Simulation summary

β-Si3N4(0001) with 6.0 NH2 and 6.0 NH per nm², band of the bend of NH bonded to two Si (the lower in wavenumber of 2 such; one mode per cell) at the reacting site before the step N-H* + Hf(NMe2)4 → N-Hf(NMe2)3* + HNMe2, 1.5 nm² cell
functional: r²SCAN+rVV10
share of the named motion in the band: 74 %